1. HAsS3 (R-3): PBE+D3 volume 16.9 Å³ per atom
2. NbPO5 (P4/nmm): RPBE calculated minimum direct band gap 3.355 eV